DFT results

| Compound | Symmetry | Case | Method | Remark | Result |
|---|---|---|---|---|---|
| monoclinic MnNi₅ | P2/m | - | WC | - | density of states within about 0.4 eV of the Fermi level 1.322 states/eV per atom; spin polarisation near the Fermi level -16.61 %; largest spin moment on one atom 3.117 μB |
| rhombohedral ordered Sn₀.₅Ge₀.₁₂₅Si₀.₃₇₅ | R3m | shear strain of +2.25% between the [11̄00] and [0001] directions | r2SCAN | - | lowest optical phonon at the zone centre (negative if imaginary) 30.49 cm⁻¹ |
| cooperite (PtS) | - | -1.5% isotropic strain within the (100) plane | PBEsol | without LO-TO splitting | highest zone-center phonon 496 cm-1 |
| Ta2Nb2AsP3 | Pmm2 | - | HSEsol | - | calculated band gap 0.0 eV |
| rhombohedral GaAlNSb | R3m | - | PET-OMAD-S (machine-learned potential) | - | lowest optical phonon at the zone centre (negative if imaginary) -31.84 cm⁻¹ |
| hexagonal Zn₂SbTe | P6̄m2 | - | r2SCAN | - | resistivity times mean free path, ρλ (along c) 35.89 10⁻¹⁶ Ω m² |
| tetragonal BaMg₂Cu₂ | I4/mmm | - | MACE-MPA-0 (machine-learned potential) | - | formation energy -0.1 eV/atom |
| Mn2OSe | Fdd2 | - | BEEF-vdW | doubtful: it includes the strain energy of another functional's geometry | formation energy -1.1 eV/atom |
| rhombohedral Hf₃S₂SeTe₃ | R3 | (0001) biaxial strain, ε_∥ = -3%, ε_⊥ = 0 | rVV10 | - | density of states within about 0.2 eV of the Fermi level 0.303 states/eV per atom; energy relative to the unstrained cell 18.67 meV/atom; mean in-plane stress, positive in tension -3.806 GPa |
| Cu2ZnSiSe2Te2 | C2 | - | PET-OMat-S (machine-learned potential) | - | lowest optical phonon at the zone centre (negative if imaginary) 53.62 cm⁻¹ |
| HfSn3S7Se | P3m1 | - | HSE06 | - | calculated smallest direct gap 2.077 eV; hole mass (harmonic mean over directions) 0.519 m_e |
| Pb3ZnSn2Te6 | Amm2 | on the lattice of Pb3CdSn2Te6 | HSE06 | doubtful | calculated smallest direct gap 1.204 eV |